Y2Fe3Al (R-3m, #166), Y-site Hf, 1-in-8 replacement by r²SCAN -> average DOS within approximately ±0.4 eV of the Fermi level 0.895 states/eV per atom, electron spin polarization in an energy window around EF -37.43 %, total magnetic moment per cell 18.14 μ_B, largest local magnetic moment (spin contribution) 2.165 μ_B
W3ReSe7Te (Pm, #6), Se-site P (site 1 of 7), dopant: P, 14.3% by r2SCAN+SOC (remark: doubtful: the average over energy may be far from the value at the Fermi level itself, and can even change the other way) -> average DOS within approximately ±0.4 eV of the Fermi level 0.083 states/eV per atom